1. 180° domain wall on the (10-10) plane in wurtzite LiI, IDB* boundary on {10-10}, +3% equibiaxial strain ⊥ c: r2SCAN (remark: not checked against measurements) wall energy 16.3 mJ/m², barrier for the whole wall to move one step 39.8 mJ/m², change in polarization across the wall 39.3 μC/cm²
2. the 180° domain wall on (010) in polar orthorhombic (Pca21) ZrO2, with the tetragonal pattern reversed and the polar layers in register, which is locally Pbca, at +1% biaxial strain across the polar axis: r2SCAN+rVV10 (remark: not checked against measurements) wall energy -1 mJ/m², barrier for the whole wall to move one step (with oxygen staying in its cation tetrahedron) 534.6 mJ/m², field that removes the barrier for the whole wall to move at 0 K (with oxygen staying in its cation tetrahedron) 33 MV/cm, change in polarization across the wall (with oxygen staying in its cation tetrahedron) 99.8 μC/cm², expansion across the wall -4 pm
3. 180° domain wall on the (100) plane of Pca2_1 HfO2, at +1% equibiaxial strain across the polar axis, tetragonal pattern retained and polar layers in register: PBEsol (remark: not checked against measurements) wall energy 216.9 mJ/m², barrier for the whole wall to move one step (with oxygen staying in its cation tetrahedron) 126.6 mJ/m², change in polarization across the wall (with oxygen staying in its cation tetrahedron) 102.0 μC/cm²
4. 180° domain wall on the (10-10) plane in wurtzite GaN, IDB* boundary on {10-10}, +5% equibiaxial strain ⊥ c: r2SCAN (remark: not checked against measurements) wall energy 238.3 mJ/m², barrier for the whole wall to move one step 392.9 mJ/m², change in polarization across the wall 234.5 μC/cm²